crystal; space group; system; method; remark; result
Ti on the Mo site at the coincidence interface between tetragonal MoSi₂(110) and N-terminated TiN(111); -; areal solute density 1/0.71 nm⁻², commensurate 4:9 surface cells, θ = 0.1°, ε(TiN) = 0.9%, 0.6%; RPBE; "the same calculation in r2SCAN missed its lab check; an idealized interface, with no sites tried inside the TiN; a lower, rearranged form isn't counted; the fracture surfaces are metastable"; solute-induced change in the work of separation per solute atom in the Rice-Wang model, solute on the MoSi₂ side after fracture (negative = embrittling) 0.82 eV
sublimation 1/3 Au3(C5HF6N2)3(s) → AuC5F6HN2(g) (C5HF6N2 has SMILES FC(F)(F)c1cc(C(F)(F)F)[n-]n1); -; molecular crystal, SG P1̄, 2 f.u./primitive cell; rev-vdW-DF2; "this method missed its lab check on differences between like compounds; this functional's sublimation energies depend on the pseudopotentials"; "static energy of sublimation ΔE_sub, phonons and molecular vibrations excluded 313.9 kJ/mol; sublimation enthalpy at 298 K, estimated as the static lattice energy magnitude minus 2RT 308.9 kJ/mol"
reaction Ni(Me-amd)2* → Ni(CH3NC(CH3)NCH2)(Me-amd)* + H* on Ni/Si-terminated NiSi(111) precovered with 2.6 Si per nm²; -; 1.54 nm² cell, Me-amd: N,N'-dimethylacetamidinate; optB88-vdW//rev-vdW-DF2; "the same calculation in rev-vdW-DF2 missed its lab check on clean surfaces' barriers; the saddle has no imaginary mode on a rigid slab; DFT didn't follow the whole path; it binds differently on the clean surface"; change in transition-state energy from the clean surface, with both energies relative to the gas 2.09 eV
AlN (aluminium nitride); -; Li_Al center, charge 0, spin 1, about Cs symmetry, nucleus: Li with 4 N at 1.90 to 2.29 Å, part of the defect, 2.2 Å from the atom with the most spin; r2SCAN on HSE06 geometries; -; "isotropic hyperfine constant a(⁷Li) -10.1 MHz; lithium-7 axial hyperfine parameter (A∥ − a_iso)/2 -1.23 MHz; ⁷Li quadrupolar coupling constant CQ 0.40 MHz; net unpaired spin inside the atomic Voronoi polyhedron 0.055 electrons"
hydroxylated rutile SnO₂(110) with 4.7 terminal and 4.7 bridging OH per nm²; -; "C atom (in CH3Ga; bonded to 3 H and Ga) of the adsorbed product of the step O-H* + O-GaMe2* → (O)2GaMe* + CH4 (earlier: GaMe3 binds at O-H and loses Me as CH4), coverage = 0.78/nm2"; PBEsol ΔSCF on r2SCAN+rVV10 geometries; "its lab check passed, but had no case like this; the product may have lower forms"; C 1s core-level binding energy (CLBE, from the surface's pre-adsorption vacuum level, aligned to one measured peak) 289.13 eV
product complex of the gas-phase protolysis Cu(hfac)(cod) + HCl → Cu(cod)Cl + Hhfac; -; "singlet; Hhfac: hexafluoroacetylacetone (enol), cod: 1,5-cyclooctadiene, hfac: hexafluoroacetylacetonate"; r2SCAN-D4//ωB97X-D3(BJ); not checked against measurements; H_rel (298 K, separated reactants as zero) -23.9 kJ/mol
amorphous InGaO_x (In/Ga = 1/1); -; O atom (of those within 4 Å) whose 1s level changes most at an O vacancy (charge +2); r2SCAN with a full core hole; "such values missed their lab check; a learned potential made the glass; some sites aren't minima in HSE06; some sites include a lasting rearrangement of the glass"; "mean of 38 site-resolved O K-edge NEXAFS onsets (threshold of 0.25 Mb, spectra broadened by 1 eV and calibrated to the experimental peak of ZnO) 531.87 eV; O K-edge XANES onset energy (minimum across 38 sites, 0.25 Mb cross-section criterion, 1 eV broadening, energy scale aligned with the measured ZnO peak) 530.46 eV; maximum O K-edge absorption onset over 38 sites (cross-section threshold 0.25 Mb, 1 eV broadening, calibrated to the measured ZnO peak) 532.97 eV; standard deviation (1σ) of the O K-edge absorption onset over 38 sites 0.55 eV; mean E_onset at the O K edge (10 sites bonded to 2 In + 1 Ga, threshold 0.25 Mb, broadening 1 eV, calibrated to expt. ZnO peak) 531.50 eV; mean E_onset at the O K edge (3 sites bonded to 2 In + 2 Ga, threshold 0.25 Mb, broadening 1 eV, calibrated to expt. ZnO peak) 532.53 eV"
NbAl₃ (niobium trialuminide); #139; D0₂₂ lattice under equibiaxial tension in (110), out-of-plane stress relaxed; r²SCAN; -; energy relative to the unstrained crystal at 12% in-plane biaxial strain 358.5 meV per atom
aqueous-phase scission of the silicon–oxygen bond in Si(OSiH₃)F₂-OSiH₃ (a molecular model for SiO₂) by the OH⁻ ion; -; microsolvated with 1 extra H2O, 1 mol·L⁻¹ etchant, associative (via adduct); DLPNO-CCSD(T)/CBS//B3LYP-D4 plus ωB97M-V/SMD solvation; "this method missed its lab check; with so few waters the separated reactants lie too high, so the etchant seems too reactive"; "free energy of the pre-reaction complex with respect to the isolated reactants at 25 °C 27.6 kJ/mol; ΔGIM relative to the sum of the isolated reactants (adduct intermediate, T = 25 °C) -78.3 kJ/mol; ΔG‡ of the second TS (Si–O scission with H transfer, 25 °C) measured from the separated reactants -15.0 kJ/mol; product-complex free energy at 25 °C, referenced to the free reactants -67.5 kJ/mol"
reaction Si₃H₈* → SiH₃SiH₂* + SiH₃* on Co/Si-terminated CoSi(100) precovered with 2.6 acac per nm²; -; 1.56 nm² cell, acac: acetylacetonate; harmonic transition-state theory on RPBE//rev-vdW-DF2; -; "log10 of the reverse rate coefficient in s⁻¹ per surface site at 300 °C, for unit coverages of the reacting species 5.5; common logarithm of the reaction probability per surface collision from the gas phase at 300 °C, layer blocking not included -14.6"
monoclinic HfO₂(001) after amination, bearing bridging NH₂ at 3.8 nm⁻² and bridging OH at 3.8 nm⁻²; -; "band of the Hf-Cl stretch of Cl bonded to Hf (the lower in wavenumber of 2 such; one mode per cell) at the reacting site after the step N-H* + HfCl4 → N-HfCl3* + HCl, cell area 1.1 nm²"; GGA-PBEsol; the product may have lower forms; average length of the stretching bonds 2.393 Å
gaseous SbCl2(OtBu); -; name: (tert-butoxo)dichloroantimony; r2SCAN-D4//ωB97X-D3(BJ); not checked against measurements; "vertical IP 9.53 eV; adiabatic electron affinity 1.59 eV; negative-ion vertical detachment energy 3.08 eV"